Crystal, System, Functional, Remark, "H–P bond length at the defect (64-site supercell, single k-point) [Å]", "Mg–H bond length at the defect (64-site supercell, single k-point) [Å]"
InP, "magnesium substitutional on indium complexed with a hydrogen interstitial defect (Mg(In)–H(i)), charge 0, C3v symmetry", RPBE at r2SCAN's lattice, the cell may be too small, 1.418, 2.047